{"compound": "M-phase (P21/c) Hf₀.₅Zr₀.₅O₂ (010) film with 6 layers of metal ions and vacuum on both sides", "system": "interleaved Hf and Zr planes, each face modified by 1 replacement(s) of one O with 2 Cl per 27 Å² cell", "method": "r2SCAN+rVV10", "remark": "not checked against measurements", "cation sublattice layer spacing L1–L2 (L1 at the face with the higher vacuum level E_vac) [Å]": 2.618, "cation sublattice layer spacing L2–L3 (L1 at the face with the higher vacuum level E_vac) [Å]": 2.605, "cation sublattice layer spacing L3–L4 (L1 at the face with the higher vacuum level E_vac) [Å]": 2.609, "cation sublattice layer spacing L4–L5 (L1 at the face with the higher vacuum level E_vac) [Å]": 2.601, "cation sublattice layer spacing L5–L6 (L1 at the face with the higher vacuum level E_vac) [Å]": 2.672}
{"compound": "a single Cu adatom on α-cristobalite SiO2(101) with 4.9 Cl per nm²", "system": "unreacted with the surface", "method": "r2SCAN+rVV10", "remark": "this method missed its lab check", "Eb = E_slab + E_atom − E_slab+atom [eV]": 0.30}
{"compound": "gas-phase EI fragmentation CHF=CH + e⁻ → [CHFC]⁺ + H + 2e⁻", "system": "parent molecule: 2-fluorovinyl radical", "method": "B2GP-PLYP-D3(BJ)//ωB97X-D3(BJ)", "remark": "not checked against measurements", "thermodynamic energy threshold E_thr at 0 K [eV]": 15.07}
{"compound": "Cu (copper)", "space_group": "Fm3̄m, no. 225", "system": "Mo solute atom at the (111) surface, surface: unreconstructed (557), step type: A, terrace width: 12.4 Å, step length per Mo: 7.6 Å, site: step-attached adatom", "method": "r2SCAN+rVV10 on rescaled PBEsol geometries", "remark": "relaxed with another moment than this method's; a lower electronic state may be missing", "Mo site moment, m(Mo) [Bohr magnetons]": 3.2}
{"compound": "non-crystalline In–Ga–Zn oxide with [In]:[Ga]:[Zn] = 1:2:1", "system": "Ga atom (bonded to 4 O; 3.96 Å from the defect) at an O vacancy holding one H (charge +1; as H on metal; the missing O was bonded to 1 Ga and 3 Zn; nearest metals Zn at 1.7 Å, Zn at 1.9 Å, Zn at 2.1 Å, Ga at 2.7 Å and In at 3.5 Å)", "method": "DFT-r2SCAN", "remark": "not checked against measurements; a learned potential made the glass; without the cell's charged background, about 0.2 eV higher per unit of positive charge; with the core hole its sign may differ", "initial-state gallium 1s core-electron binding energy minus its mean value in the film without defects [eV]": -0.13, "Ga 1s binding energy shift in the initial-state approximation, relative to the same atom without the defect [eV]": -0.10}
{"compound": "the gas-phase dissociative ionization e⁻ + MoCl(NCMe)2 → MoCl(NCMe)⁺ + MeCN + 2 e⁻", "system": "NCMe: acetonitrile", "method": "PBE0-D3(BJ)//ωB97X-D3(BJ)", "remark": "not checked against measurements", "thermodynamic energy threshold E_thr at 0 K [eV]": 7.15}
{"compound": "Al₇BN₈", "space_group": "Cm, no. 8", "system": "Zn_Al center, ordered compound, not a random alloy, Wyckoff site 4b, 4 × N at d_avg = 1.90 Å", "method": "DD-RSH-CAM", "d_min(Zn–N), q = +3 [Å]": 1.84, "distance of the Zn atom from the lattice site, charge +3 [Å]": 0.34, "d_min(Zn–N), q = +2 [Å]": 1.88, "distance of the Zn atom from the lattice site, charge +2 [Å]": 0.26, "d_min(Zn–N), q = -1 [Å]": 1.98, "distance of the Zn atom from the lattice site, charge -1 [Å]": 0.02}
{"compound": "non-crystalline In–Ga–Zn oxide with [In]:[Ga]:[Zn] = 10:1:1", "system": "O atom (bonded to 2 Ga and 1 Zn; 3.29 Å from the defect) at an O vacancy holding two H (charge +2; as one H on metal and a hydroxyl; the missing O was bonded to 2 In, 1 Ga and 1 Zn; nearest metals In at 2.1 Å, Zn at 2.2 Å, In at 2.2 Å, Ga at 2.4 Å and Ga at 3.7 Å)", "method": "HSE06 on r2SCAN geometries", "remark": "such values missed their lab check; a learned potential made the glass", "¹⁷O C_Q [MHz]": 4.53}
{"compound": "gas-phase reaction ZnH(NEtMe) → Zn(NEtMe) + H", "method": "PBE0-D3(BJ)", "BDE at 298 K [kJ mol⁻¹]": 328.0, "molar reaction entropy Δ_rS_m at 298 K and 1 bar [J/(mol K)]": 120}
{"compound": "bare Ru(0001)", "system": "reaction [C2H5O]* + Ru(chd)(CO)3 → [C2H5O]Ru(chd)(CO)2* + CO (Ru(chd)(CO)3 = tricarbonyl(1,3-cyclohexadiene)ruthenium) at a full inhibitor layer of ethanol (bound by EtOH → C2H5O* + ½ H2; 5.7 per nm²), less one molecule per cell,, 1.57 nm² cell, gas at 10 Pa", "method": "transition-state theory on optB88-vdW//r2SCAN+rVV10", "remark": "not checked against measurements; a spectator ligand has slipped on or left its metal; from a constrained structure, not a true saddle; the top may be a constrained point on the way into the layer; with estimated vibrations", "log10 of the net turnover frequency in s⁻¹ at 150 °C, neglecting competing reactions": -5.5, "log10 of the net turnover frequency in s⁻¹ at 250 °C, neglecting competing reactions": -4.9, "log10 of the net turnover frequency in s⁻¹ at 350 °C, neglecting competing reactions": -4.4}
{"compound": "a shorted capacitor of polar (Pca21) Hf0.5Zr0.5O2 (001) between Zr(0001) electrodes", "system": "8 cation planes thick, ordered alloy, hcp Zr strained to fit the film, abrupt single-domain model, polarization counted from cubic fluorite, at the interface that the polarization points away from", "method": "r2SCAN+rVV10", "remark": "not checked against measurements; the electrode is strained by up to 6.6%; an electrode reconstructed", "interplanar distance from the film's interfacial cation layer to the nearest electrode plane [Å]": 2.80, "electrode rumpling (first atomic layer) [Å]": 1.20, "total Bader charge in the interface-side half of the electrode slab [e/nm²]": 6.34, "average atoms-in-molecules (AIM) charge q(O) of the film's outermost oxygen [e]": -1.40, "z(outermost O) − z(outermost cations) in the film (z pointing outward) [Å]": 1.76}
{"compound": "sapphire (alumina)", "system": "Oᵢ center, total magnetization (μB): 0 for q = 0, 1 for q = -1", "method": "HISS", "remark": "one charge is never the lowest (negative U); such barriers missed their lab check, and real ones can be far lower", "classical hole trapping barrier from configuration-coordinate potential energy curves, defect charge -1 before capture [eV]": 0.57}
{"compound": "the reaction SiFCH3* → CH3* + SiF* on Si-terminated NiSi2(111)", "method": "harmonic transition-state theory on optB88-vdW//rev-vdW-DF2", "remark": "the same calculation in rev-vdW-DF2 missed its lab check on barriers", "log10(kf/s⁻¹) at 200 °C": -1.2, "log10(kf/s⁻¹) at 300 °C": 1.2, "log10(kf/s⁻¹) at 400 °C": 2.9, "common logarithm of the rate constant of the back reaction in s⁻¹ per site, at 300 °C and unit coverages": 0.3}
{"compound": "Zr (zirconium)", "space_group": "P6₃/mmc, no. 194", "system": "Niᵢ center", "method": "DFT-r2SCAN", "remark": "not checked against measurements", "heat of solution of Ni from bulk nickel [eV]": 0.75}
{"compound": "surface reaction SiBr₃CH₃_ads → SiBr₂CH₃_ads + Br_ads on single-crystal W(110)", "method": "RPBE//rev-vdW-DF2", "remark": "the reactant is unbound in this method, so this means little", "Ea from the adsorbed reactant [eV]": 0.11}
{"compound": "the gas-phase dissociation Mo(NtBu)2Me2 → Mo(NtBu)2Me + CH3", "method": "B2GP-PLYP-D3(BJ)//ωB97X-D3(BJ)", "remark": "not checked against measurements", "bond dissociation energy at 0 K [eV]": 3.07}
{"compound": "β-Si₃N₄(0001) functionalized with NH₂ at 6.0/nm² and NH at 6.0/nm²", "system": "band of the scissor of NH2 bonded to Si (5 modes per cell) at the reacting site before the step Mo(CO)6 → Mo(CO)5* + CO, 1.5 nm² supercell", "method": "r2SCAN+rVV10", "remark": "not checked against measurements", "integrated IR absorption intensity per cell, polarised along the surface normal [km/mol]": 150}
{"compound": "A-type lanthanum oxide", "system": "Ag_La center", "method": "DD-RSH-CAM", "remark": "this charge state isn't settled", "d_min(Ag–O), q = +4 [Å]": 1.96, "distance of the Ag atom from the lattice site, charge +4 [Å]": 0.84, "d_min(Ag–O), q = +3 [Å]": 1.96, "distance of the Ag atom from the lattice site, charge +3 [Å]": 1.07}
{"compound": "aqueous [Hf(C₃H₂O₄)₂(H₂O)₃] complex", "system": "distorted pentagonal bipyramidal, singlet, ligand bound by 4 carboxyl O; ligand, in any protonation state: malonate", "method": "ωB97M-V/SMD//B3LYP-D4 with no outer waters", "IAO charge on Hf [e]": 1.79, "mean intrinsic atomic orbital charge per malonate ligand [e]": -1.23, "average IAO charge per water ligand [e]": 0.22, "IAO charge on the most positive H [e]": 0.451}
{"compound": "pair of neutral Sr and Pd atoms in vacuum", "system": "lowest electronic state found, classical scattering, repulsive part of the potential, vs. center-of-mass energy", "method": "scalar-relativistic PBE0", "remark": "not checked against measurements", "elastic momentum-transfer cross section Qm at 100 eV [Å²]": 4.62, "elastic momentum-transfer cross section Qm at 300 eV [Å²]": 3.03, "elastic momentum-transfer cross section Qm at 1000 eV [Å²]": 1.74, "elastic momentum-transfer cross section Qm at 3000 eV [Å²]": 0.913}
{"compound": "SiO₂ layer on the (001) surface of silicon", "system": "Si atom (bonded to 4 O at 1.57 to 1.66 Å; bonded to the added O; 3.2 Å into the amorphous SiO2 from the interface) at a Si dangling bond (backed by three O) with added O (charge -1; 3.0 Å into the amorphous SiO2 from the interface) in a stack", "method": "PBEsol ΔSCF on HSE06 geometries", "remark": "atoms' shifts narrowly missed their lab check; one small model of the interface; a bond of the stack has broken; the frozen core made Si's shifts 12% too large in test molecules", "XPS binding-energy shift of Si 2p from the same atom's defect-free value [eV]": -0.79, "Si 2p ΔBE, initial-state part (with defect minus without, same atom) [eV]": -0.85, "ΔEB^final(Si 2p), screening term only, vs. the same atom without the defect [eV]": 0.06}
{"compound": "the gas-phase dissociative ionization e⁻ + CHF=CH → CHF + CH⁺ + 2 e⁻", "system": "parent molecule: 2-fluorovinyl radical", "method": "PBE0-D3(BJ)//ωB97X-D3(BJ)", "remark": "not checked against measurements", "thermodynamic energy threshold E_thr at 0 K [eV]": 17.76}
{"compound": "non-crystalline In–Ga–Zn oxide with [In]:[Ga]:[Zn] = 3:2:1", "system": "In atom (neighbours O at 2.09, 2.18, 2.19, 2.25, 2.30 and 2.37 Å; nearest metal Ga at 3.03 Å; 3.36 Å from the defect) at an O vacancy (charge +1; the missing O was bonded to 1 In, 1 Ga and 1 Zn; nearest metals In at 2.2 Å, Ga at 2.5 Å, Zn at 2.6 Å, Zn at 2.7 Å and In at 3.4 Å)", "method": "DFT-r2SCAN", "remark": "not checked against measurements; a learned potential made the glass; it may ionize in a larger cell; this method's Ga and In couplings were 30 to 70% too small in two measured radicals; the isotropic part lacks core polarization; this form is never the stable one in HSE06", "¹¹⁵In isotropic hyperfine coupling constant [MHz]": 258, "smallest-magnitude principal value of the ¹¹⁵In hyperfine tensor [MHz]": 256, "intermediate-magnitude principal value of the ¹¹⁵In hyperfine tensor [MHz]": 257, "largest-magnitude principal value of the ¹¹⁵In hyperfine tensor [MHz]": 259}
{"compound": "Al(CH₃)Cl* → Al(CH₃)* + Cl* on Al/Ni-terminated NiAl(110)", "method": "r2SCAN+rVV10//rev-vdW-DF2", "remark": "the same calculation in rev-vdW-DF2 missed its lab check; no saddle was found on the path", "activation energy along the proposed path, from the adsorbed reactant [eV]": 0.34}